Formula & Case & Functional & Remark & Result \\
\hline
clean Si0.25Ge0.75(001)-2×1 & band of the symmetric Ge-H stretch of GeH3 bonded to Si (one mode per cell) at the reacting site after the step GeH4(g) → GeH3* + H* (at the two atoms of one dimer (bare Si and bare Si)), 2.5 nm² supercell & r2SCAN+rVV10 & the product may have lower forms & mean length of the bonds involved in the stretch 1.532 Å; bond-parallel Cartesian force constant k∥ between the two bonded atoms 15.5 eV/Å² \\
clean p(2×2)-reconstructed Si(100) surface with asymmetric dimers & band of the symmetric Si-C stretch of CH3 bonded to Si (one mode per cell) at the reacting site after the step SiMe3(NMe2) → SiMe3* + NMe2*, 1.2 nm² supercell & rev-vdW-DF2 & the product may have lower forms & mean length of the bonds involved in the stretch 1.886 Å \\